Y3Zn (space group No. 123)
functional: DFT (r2SCAN)
intrinsic resistivity at 300 K: 94.9 μΩ-cm

CaP2PdRh (space group No. 119), in the CaPdNiP2 lattice
functional: DFT (r2SCAN)
intrinsic resistivity at 300 K: 24.7 μΩ-cm

Sc2NS (space group P63/mmc)
functional: DFT (r2SCAN)
intrinsic resistivity at 300 K: 27.1 μΩ-cm

AgSn2 (space group No. 140), in the AgIn2 lattice
functional: DFT (PBEsol)
intrinsic resistivity at 300 K: 14.9 μΩ-cm